{"formula": "Ir3Te8", "sg": "R-3", "case": "(10-11) surface", "xc": "RPBE", "DFT-RPBE OH adsorption energy [eV]": 0.52, "DFT-RPBE OOH adsorption energy [eV]": 3.73, "OH adsorption energy minus OOH adsorption energy using the RPBE functional [eV]": -3.207}
{"formula": "Mg2Pt6B", "sg": "P4/mmm", "xc": "DFT-r2SCAN", "K_0 [GPa]": 197}
{"formula": "UHfNb2C4", "sg": "P2/m", "xc": "DFT-r2SCAN", "net spin moment [μB/atom]": 0.00}
{"formula": "LaAuO", "sg": "P4/nmm", "xc": "DFT-r2SCAN", "electronic dielectric permittivity ε_el (r2SCAN meta-GGA)": 12.58}